According to r²SCAN+rVV10, Au(111) in contact with Na₂O(111) has an equilibrium interfacial distance d0 of 2.81 Å.

At the r²SCAN+rVV10 level, Pd(111) on CuAlO2(01−12) (delafossite structure) shows an equilibrium interfacial distance d0 of 2.09 Å.

At the r²SCAN+rVV10 level, Ag(111) in contact with Al-terminated LiAlO₂(101) shows an equilibrium interfacial distance d0 of 1.98 Å.

At the r²SCAN+rVV10 level, Al3Sc(111) on SiC(10−10) (4H structure) shows an equilibrium interfacial distance d0 of 1.74 Å.

According to r²SCAN+rVV10, Hf(0001) in contact with polar orthorhombic hafnia-structured ZrO₂(110) has an equilibrium interfacial distance d0 of 1.11 Å.

According to r²SCAN+rVV10, TiN(001) in contact with 4H-structured SiC(101̄0) has an equilibrium interfacial distance d0 of 1.81 Å.

According to r²SCAN+rVV10, Ta(110) in contact with YF₃(010) has an equilibrium interfacial distance d0 of 2.27 Å.

At the r²SCAN+rVV10 level, Sb(0001) in contact with ZnO(112̄0) shows an equilibrium interfacial distance d0 of 2.34 Å.

According to r²SCAN+rVV10, Pt₃Sn(111) in contact with Si₂N₂O(110) has an equilibrium interfacial distance d0 of 2.27 Å.

According to r²SCAN+rVV10, Rh(111) on W-ended W2B(001) (CuAl2 structure) has an equilibrium interfacial distance d0 of 2.15 Å.

According to r²SCAN+rVV10, Pt(001) in contact with CdF₂(110) has an equilibrium interfacial distance d0 of 2.38 Å.

According to r²SCAN+rVV10, W(110) in contact with MgGa₂O₄(001) has an equilibrium interfacial distance d0 of 2.01 Å.

At the r²SCAN+rVV10 level, Pd(001) in contact with MgCO₃(101̄4) shows an equilibrium interfacial distance d0 of 2.17 Å.

According to r²SCAN+rVV10, Ir(111) on Ca-ended CaTiO3(010) (orthorhombic perovskite structure) has an equilibrium interfacial distance d0 of 2.47 Å.

According to r²SCAN+rVV10, Pd(111) in contact with AlN(101̄0) has an equilibrium interfacial distance d0 of 2.14 Å.

At the r²SCAN+rVV10 level, Tl(0001) on C(110) (diamond structure) shows an equilibrium interfacial distance d0 of 2.14 Å.